When Ni3Sb2Se2 [C2/m] is calculated with r²SCAN, the interband imaginary permittivity ε″ at 3 eV is 12 and the interband imaginary permittivity ε″ at 5 eV is 8.7.